At the r2SCAN+D3(BJ) level, a Cd substitutional on Ag (Cd_{Ag}) in AgCN4H4 (#2) (1 in 4) shows a net spin magnetisation per cell of 1 Bohr magnetons and a largest atomic spin magnetic moment of 0.160 Bohr magnetons.